First-principles data

Within PBEsol, a (110) film of NiPt (about 12 Å thick ({100} on the underlying cubic axes), with Fe for the outermost Pt) is found to have a vacuum work function of 4.3 eV.
the VMoPt₄ (100) surface [C2/m] (slab thickness = 4.2 Å) was studied in PBE, where its vacuum work function equals 5.5 eV.
Within PBEsol, the rock-salt titanium nitride (001) surface (slab thickness = 10.5 Å) is found to have a vacuum work function of 2.9 eV. Experimentally, TiN (Fm-3m) has a work function of 3.74 eV.
the Li₃In (110) surface [Fm3̄m] (slab thickness = 4.7 Å) was studied in PBE, where its vacuum work function equals 3.1 eV.